Calculated properties

Formula  Space group  Method  Result  experimental value
MnCoGe  P$\bar{6}$2m, No. 189  DFT (r2SCAN)  saturation magnetization 1.26 T; electron spin polarisation at ε$_{F}$ 0.0 %  MnCoGe (TiNiSi type, Pnma): saturation moment per atom 1.29 μB
Na2FeGeS4  I-4  DFT (r2SCAN)  saturation magnetization 0.25 T  -
V$_{6}$MnRh  Amm2, No. 38  DFT (r2SCAN)  saturation magnetization 0.024 T; electron spin polarisation at ε$_{F}$ 6 %  -
Y$_{2}$AuIn$_{3}$  Pmm2, No. 25  DFT (r2SCAN)  saturation magnetization 0.027 T; electron spin polarisation at ε$_{F}$ -10 %  -
Ti10Sn3Bi3  P-62m  DFT (r2SCAN)  saturation magnetization 0.099 T; electron spin polarisation at ε$_{F}$ 6 %  -
Co$_{2}$OF$_{3}$  Imma, No. 74  r²SCAN+U  saturation magnetization 0.18 T  -
Ag$_{4}$Mn$_{3}$Te$_{8}$  R$\bar{3}$m, No. 166  r²SCAN+rVV10  saturation magnetization 0.31 T; electron spin polarisation at ε$_{F}$ 36 %  -
Zr$_{3}$Fe$_{8}$Co  R3m, No. 160  DFT (r2SCAN)  saturation magnetization 1.22 T; electron spin polarisation at ε$_{F}$ -34 %  -
MnZr$_{4}$(PO$_{4}$)$_{6}$  R$\bar{3}$, No. 148  r²SCAN+U  saturation magnetization 0.12 T  -
C14H14CuN8O12  P-1  r²SCAN+rVV10  saturation magnetization 0.025 T  -
LaSc$_{4}$Si$_{4}$  P2$_{1}$2$_{1}$2$_{1}$, No. 19  DFT (r2SCAN)  saturation magnetization 0.073 T; electron spin polarisation at ε$_{F}$ 31 %  -
Zr$_{2}$CrZn  P4/mmm, No. 123  DFT (r2SCAN)  saturation magnetization 0.27 T; electron spin polarisation at ε$_{F}$ -46 %  -
V(SeO$_{3}$)$_{2}$  P2$_{1}$/c, No. 14  r²SCAN+U  saturation magnetization 0.086 T  -
Rb2Ta3MoO12  R-3m  DFT (r2SCAN)  saturation magnetization 0.041 T; electron spin polarisation at ε$_{F}$ -98 %  -
BaAg$_{7}$F$_{12}$  Im$\bar{3}$, No. 204  DFT (r2SCAN)  saturation magnetization 0.11 T; electron spin polarisation at ε$_{F}$ -97 %  -
CrFeAs  F$\bar{4}$3m, No. 216  DFT (r2SCAN)  saturation magnetization 0.26 T; electron spin polarisation at ε$_{F}$ 93 %  -
Ba$_{2}$CaMg  Imm2, No. 44  DFT (r2SCAN)  saturation magnetization 0.034 T; electron spin polarisation at ε$_{F}$ 17 %  -
CrRhTiO6  P42nm  r²SCAN+U  saturation magnetization 0.13 T; electron spin polarisation at ε$_{F}$ 100 %  -
Zr$_{4}$CoAl  I422, No. 97  DFT (r2SCAN)  saturation magnetization 0.034 T; electron spin polarisation at ε$_{F}$ -6 %  -
Ba$_{4}$Fe$_{2}$PtO$_{10}$  Cmce, No. 64  r²SCAN+U  saturation magnetization 0.37 T  -
Zr$_{2}$Bi  Cmcm, No. 63  DFT (r2SCAN)  saturation magnetization 0.087 T; electron spin polarisation at ε$_{F}$ -5 %  -
tetragonal Rh$_{2}$MnSb  -  DFT (r2SCAN)  saturation magnetization 0.85 T; electron spin polarisation at ε$_{F}$ 5 %  -
CaScPuO6  P-31c  r²SCAN+U  saturation magnetization 0.093 T  -
TlIn$_{2}$PuI$_{6}$  R3, No. 146  r²SCAN+rVV10  saturation magnetization 0.13 T  -
CoRhPt$_{2}$  P4mm, No. 99  DFT (r2SCAN)  saturation magnetization 0.81 T; electron spin polarisation at ε$_{F}$ -44 %  -
NaCuMnSe$_{3}$  P2$_{1}$/m, No. 11  DFT (r2SCAN)  saturation magnetization 0.30 T; electron spin polarisation at ε$_{F}$ 71 %  -
Cr$_{6}$MnFe  P4/mmm, No. 123  DFT (r2SCAN)  saturation magnetization 0.12 T; electron spin polarisation at ε$_{F}$ -29 %  -
Ba$_{2}$Sr$_{3}$Sb$_{3}$  P6$_{3}$/mcm, No. 193  r²SCAN+rVV10  saturation magnetization 0.034 T; electron spin polarisation at ε$_{F}$ -4 %  -
Nb5VRh2  P-4m2  DFT (r2SCAN)  saturation magnetization 0.045 T; electron spin polarisation at ε$_{F}$ 7 %  -
Co$_{3}$AuSb$_{12}$  R$\bar{3}$, No. 148  r²SCAN+rVV10  saturation magnetization 0.030 T; electron spin polarisation at ε$_{F}$ 8 %  -
Co$_{2}$PaO$_{4}$  Imma, No. 74  r²SCAN+U  saturation magnetization 0.73 T  -
Fe$_{3}$Cr$_{2}$Sn(PO$_{4}$)$_{6}$  P1, No. 1  r²SCAN+U  saturation magnetization 0.15 T; electron spin polarisation at ε$_{F}$ 7 %  -